Ge3O8Zn2 (space group C2/m), (100)-oriented surface, 9.6-Å-thick slab
functional: HISS
calculated minimum direct band gap: 5.626 eV

KInO2 (space group P63/mmc)
functional: hybrid DFT (HSE06)
calculated minimum direct band gap: 3.814 eV

Ca2GaGeAs (space group P21/m), (010) surface, 8.3 Å film
functional: DFT (LDA)
remark: doubtful: the gap is so narrow that the bands may be crossed or inverted
calculated minimum direct band gap: 0.046 eV

Mg2PbS3 (space group P-3m1), (11-20) surface, 3.8 Å film
functional: HLE17
calculated minimum direct band gap: 3.231 eV

Al2Se5 (space group C2/m), sheet, 1 layer
functional: HSE06+D3
calculated minimum direct band gap: 2.572 eV
hole eff. mass (directional harmonic avg.): 0.475 m0

ordered Ga0.75Al0.25P0.75Sb0.25 (space group R3m), (11-20)-oriented surface, 4.0-Å-thick slab
functional: sX-LDA
calculated minimum direct band gap: 2.223 eV

CdK2S4Sn (space group C2), (100)-oriented surface, 17.7-Å-thick slab
functional: mBEEF
calculated minimum direct band gap: 2.370 eV

ordered In0.8Ga0.2As (space group I-4), (100)-oriented surface, 9.5-Å-thick slab
functional: DFT (r2SCAN)
calculated minimum direct band gap: 1.065 eV
experiment: In0.8Ga0.2As (alloy, F-43m): band gap = 0.51 eV (film, 300 K, direct; epitaxial single crystal on (100) GaAs, n = 1e17-1e18 cm-3, electroreflectance)

ILi2O6Y (space group R-3), (11-20)-oriented surface, 5.1-Å-thick slab
functional: hybrid DFT (HSE06)
calculated minimum direct band gap: 3.249 eV

ordered InP0.4As0.2Sb0.4 (space group Imm2)
functional: hybrid DFT (HSE06)
calculated minimum direct band gap: 0.220 eV

AsSbSr3 (space group Pmmn), (100)-oriented surface, 9.5-Å-thick slab
functional: hybrid DFT (HSE06)
calculated minimum direct band gap: 0.835 eV

ordered Cd0.75Hg0.25S (space group Pmn2_1)
functional: HSEsol
calculated minimum direct band gap: 1.591 eV